DFT results

Compound; Symmetry; Functional; Formation energy [eV atom⁻¹]
LaMgCo2 intermetallic; Amm2; r2SCAN; 0.10
Ca6Au5Ga; Immm; r2SCAN; -0.75
CrRu2 intermetallic; Cm; r2SCAN; 0.08
gadolinium lutetium oxide GdLu7O12; I2_12_12_1; r2SCAN; -3.84
cesium strontium plutonium bromide CsSrPuBr6; P-31c; r2SCAN+rVV10; -2.10
lithium aluminum chromium oxide Li4AlCrO6; C2; r2SCAN+U; -2.40
lanthanum indium telluride La2InTe; Cmcm; r2SCAN+rVV10; -1.25
VPd9Sn2 intermetallic; P4/mmm; r2SCAN; -0.42
HfZrFe2 intermetallic; P4/mmm; r2SCAN; -0.08
Y3Ni6Si2; Im-3m; r2SCAN; -0.64
sodium protactinium oxide Na4Pa3O10; I4/mmm; r2SCAN; -2.92
Sc9Zr4Al11; Cmmm; r2SCAN; -0.39
cadmium zirconium iodide CdZrI6; P-31m; r2SCAN+rVV10; -0.90
barium copper arsenide BaCu3As2; C2/m; r2SCAN; -0.51
Tb2Fe2Si2C; C2/m; r2SCAN; -0.63
WTeBr9; P2_1/m; r2SCAN+U+rVV10; -0.43
cesium cerium telluride CsCeTe2; P6_3/mmc; r2SCAN+rVV10; -1.68
ReBrCl3; C2/m; r2SCAN+rVV10; -0.77
radium gold indium oxide Ra2AuInO4; P4/mmm; r2SCAN; -2.03
C13H15ClN4O3; P1; r2SCAN+rVV10; -0.21
YZrZn3 intermetallic; Cmcm; r2SCAN; -0.35
AmTiSiO5; Cc; r2SCAN+U; -3.28
Ta4SiSe8; F-43m; r2SCAN; -0.75
NiCuZnGa intermetallic; P4mm; r2SCAN; -0.20
Fe2Ni2Ga intermetallic; R-3m; r2SCAN; -0.16
La8MgCu2; C2/m; r2SCAN; -0.06
La4Ge3; I-43d; r2SCAN; -0.97
scandium zirconium nitride ScZr4N4; I4/m; r2SCAN; -1.78
HfPdPtCu intermetallic; I-4m2; r2SCAN; -0.80
francium rubidium bromide Fr3Rb2Br5; C2/m; r2SCAN+rVV10; -1.95
YAgBr4; C2/m; r2SCAN+rVV10; -1.54
BaMnPoO6; P312; r2SCAN; -1.79